First-principles data

Within DFT (PBE), Au on the Ni site (Au_Ni) in RhPtNiAl3 (space group C2) (sublattice concentration 1/4) is found to have a density of states N(E) averaged over approximately EF ± 0.4 eV of 0.420 states/eV per atom.
Tl on the Hg site (Tl_Hg) (site 3 of 3) in Hg3Zn5S8 (space group P3m1) (sublattice concentration 1/9) was studied in DFT-LDA (remark: doubtful: the moment doesn't fit the electron count, so bands are partly filled on this k-mesh), where its net spin magnetisation per cell equals 0.875 μB and its max. atomic spin moment ms equals 0.126 μB.
Ta2NbVO10 (space group Pm) was studied in PET-OMat-S (machine-learned potential), where its atomic volume equals 12.3 Å^3/atom.
Within HSE06 hybrid DFT, a two-dimensional crystal of Na2ReI4Br2 is found to have a calculated energy gap of 2.46 eV.
The (010) face of Zn2SSe (space group Pmc21) (film thickness 13.4 Å) was studied in DFT (PBEsol), where its average distance from each atom to its closest neighbor equals 2.339 Å, its extent of the slab's atomic coordinates along the surface normal equals 11.61 Å and its shortest nearest-neighbor distance equals 2.304 Å.
Within DFT (PBE), the (111) face of δ-TiH2 (film thickness 5.1 Å) is found to have an E_vac − EF of 4.16 eV.
Within r2SCAN meta-GGA, the (11-20) face of Ag2In (space group R3m) (film thickness 4.5 Å) (remark: doubtful) is found to have a density of states N(E) averaged over approximately EF ± 0.2 eV of 0.484 states/eV per atom.
Within PET-OMat-S (machine-learned potential), Zn on the Co site (Zn_Co) in CoNiAl2 (space group P4/mmm) (sublattice concentration 1/8) is found to have a ΔE_sub of 1.43 eV.
Within r2SCAN meta-GGA, a neutral vacant vanadium site (Va_V) (next to 2 C and 3 O) in Al3V3C4O4 (space group Pm) (28-atom supercell) is found to have a density of states N(E) averaged over approximately EF ± 0.4 eV of 0.112 states/eV per atom, a spin polarization ratio near the Fermi energy of 46.60 %, a net spin magnetisation per cell of 2.995 μB and a max. atomic spin moment ms of 0.969 μB.
A two-dimensional crystal of Bi2Sb2Se3Te3 (space group C2/m) (2L) was studied in r2SCAN+D4, where its ionization potential (IP) equals 5.21 eV.
N on the O site (N_O) (site 1 of 4) in Lu2TaNbO8 (space group P2) (sublattice concentration 1/16) was studied in DFT (PBE), where its ΔE_sub equals 5.20 eV.
Within DFT (PBEsol), body-centered cubic Sr is found to have a density of states N(E) averaged over approximately EF ± 0.4 eV of 1.291 states/eV per atom, a VRH shear modulus G of 7.15 GPa, an E_Hill of 18.19 GPa, a single-crystal elastic constant C11 of 15.77 GPa, a single-crystal elastic constant C12 of 12.00 GPa and a single-crystal elastic constant C44 of 15.92 GPa. Measurements on Sr (Fm-3m) find a shear modulus of 6.03 GPa. Measurements on Sr (fcc, Fm-3m) find a Young's modulus of 15.7 GPa (300 K, annealed).
Within HSE06@PBE, a thin film exposing the (11-20) face of CdZnS2 (thickness: approx. 8 Å, indexing: ordered cell, substitution: Te for outermost S) is found to have a calculated minimum vertical band gap of 3.118 eV.
The (001) face of Hf3C2N (space group I4/mmm) (film thickness 13.7 Å) was studied in r2SCAN meta-GGA, where its density of states N(E) averaged over approximately EF ± 0.2 eV equals 0.157 states/eV per atom.
Neutral antisite N on the Al sublattice (N_Al) in a sheet of AlN (32-atom supercell) was studied in HSE06+D3(BJ) (remark: doubtful: the k-mesh, or the interpolation on it, may be too coarse), where its calculated widest gap in the density of states around EF equals 1.853 eV, its calculated HOMO-LUMO energy gap ΔEHL equals 0.464 eV, its net spin magnetisation per cell equals 2 μB and its max. atomic spin moment ms equals 0.478 μB.
Within SevenNet-0+D3(BJ) (machine-learned potential), a neutral Sn interstitial (Sn_i) in vacancy-ordered double perovskite Cs2SnCl6 (vs. pure elements, 36 atoms/cell) is found to have a formation enthalpy of 0.09 eV.
Neutral antisite Al on the Mo sublattice (Al_Mo) in Cr3Si-type Mo3Al (32-atom supercell) was studied in DFT (PBE), where its density of states N(E) averaged over approximately EF ± 0.4 eV equals 0.494 states/eV per atom.
Within DFT (PBEsol), a neutral vacant Zr site (Va_Zr) in ZrTiGe2O8 (space group Immm) (48-atom supercell) (remark: doubtful: the moment doesn't fit the electron count, so bands are partly filled on this k-mesh) is found to have a calculated widest gap in the density of states around EF of 1.425 eV and a calculated HOMO-LUMO energy gap ΔEHL of 0.000 eV.
Within mBJ, cubic perovskite KTaO3 is found to have a calculated widest gap in the density of states around EF of 3.500 eV and a calculated HOMO-LUMO energy gap ΔEHL of 3.500 eV. As measured, it has a band gap of 3.6 eV (perovskite).
Within HSE06@PBE, the (100) surface of matlockite-type BaFI (space group P4/nmm) (6.9 Å film) is found to have a calculated energy gap of 4.09 eV.
Within MACE-MPA-0 (machine-learned potential), YScInAlO6 (space group R3) is found to have a Debye temperature (elastic) of 546.2 K.
Within DFT (PBE), the (010) face of TiAlAs (space group Fdd2) (film thickness 6.7 Å) is found to have a density of states N(E) averaged over approximately EF ± 0.2 eV of 0.905 states/eV per atom.
The (110) surface of KMnFeAs2 (space group Cmme) (7.3 Å film) was studied in DFT-LDA, where its calculated energy gap equals 0.00 eV.
Within HSE06@PBE, the (110) face of thortveitite-type In2Si2O7 (film thickness 15.6 Å) is found to have a calculated minimum vertical band gap of 4.324 eV.
CoPdSi2 (space group P21) was studied in PET-MAD-S 1.6 (machine-learned potential), where its atomic volume equals 12.3 Å^3/atom.
The (001) face of NaCl-type HfC (film thickness 11.6 Å) was studied in DFT (PBE), where its average distance from each atom to its closest neighbor equals 2.286 Å, its extent of the slab's atomic coordinates along the surface normal equals 9.326 Å and its shortest nearest-neighbor distance equals 2.234 Å.
The (100) face of GaAlN2 (space group Pmn21) (film thickness 6.3 Å) was studied in HSE06@PBE, where its ionization potential (IP) equals 6.77 eV.
Within DFT (PBE), a thin film exposing the (110) face of RuAl (approximately 8 Å thick, with Ti on the outermost Al sites) is found to have a density of states N(E) averaged over approximately EF ± 0.2 eV of 0.871 states/eV per atom.
Within DFT (PBEsol), the (110) face of orthorhombic tridymite (SiO2) (space group C2221) (film thickness 13.1 Å) is found to have an electron affinity of 4.83 eV. In experiments on SiO2 (amorphous), the electron affinity is 0.9 eV (300 K, approximate).
Within DFT (PBE), the (10-10) surface of YRe2 (space group P63/mmc) (14.1 Å film) is found to have an average distance from each atom to its closest neighbor of 2.747 Å, an extent of the slab's atomic coordinates along the surface normal of 12.71 Å and a shortest nearest-neighbor distance of 2.484 Å.
SnSi3SSe7 (space group P1) was studied in DFT (PBEsol), where its harmonic mean of the directional hole effective masses equals 1.154 m_0.
The (11-20) face of RbLi4La (space group P6/mmm) (film thickness 7.8 Å) was studied in DFT (PBE), where its E_vac − EF equals 2.68 eV.